{"compound": "W2Nb2CN3", "space_group": "#156", "method": "PET-OMat-S (machine-learned potential)", "elastic modulus C44 [GPa]": 186.9, "Poisson's ratio (Hill)": 0.245}
{"compound": "Pd4W3V5", "space_group": "#107", "method": "GGA-PBEsol", "formation energy per atom [eV atom⁻¹]": -0.05}
{"compound": "Ag2Cu", "space_group": "P-3m1", "system": "Pb substituting for Ag (site 2 of 3), 1 in 24", "method": "BEEF-vdW", "remark": "doubtful: it includes the strain energy of another functional's geometry", "substitution energy E_sub [eV]": 0.59}
{"compound": "AlZnIr2", "space_group": "#123", "method": "r²SCAN", "average DOS within approximately ±0.4 eV of the Fermi level [states/eV per atom]": 0.266}
{"compound": "SnBe2GeP4", "space_group": "#82", "system": "(100)-oriented surface, 10.5 Å film", "method": "DFT-LDA", "remark": "doubtful: the cells may differ in a second way, such as a distortion that only some of them made, so their differences needn't come from the stated change", "EA [eV]": 4.23}
{"compound": "SnGeSi4N8", "space_group": "#82", "system": "neutral Ge interstitial, 28-atom cell", "method": "MS0", "calculated maximum gap around the Fermi energy [eV]": 0.644, "calculated ε(lowest unoccupied) − ε(highest occupied) [eV]": 0.644}
{"compound": "Mg4As3", "space_group": "#220", "system": "neutral missing As atom, 56-atom cell, Mg-rich", "method": "r²SCAN", "energy of formation [eV]": -1.80}
{"compound": "Ag8LaTe6", "space_group": "#148", "method": "GGA-PBEsol", "average DOS within approximately ±0.4 eV of the Fermi level [states/eV per atom]": 0.366, "Voigt–Reuss–Hill shear modulus [GPa]": 12.24, "VRH-averaged elastic modulus E [GPa]": 32.72, "elastic modulus C11 [GPa]": 56.39, "elastic modulus C12 [GPa]": 33.21, "elastic modulus C13 [GPa]": 17.93}